Computed values

## PbGe₃Si in No. 44
SOGGA results
density of states within about 0.2 eV of the Fermi level: 0.108 states/eV per atom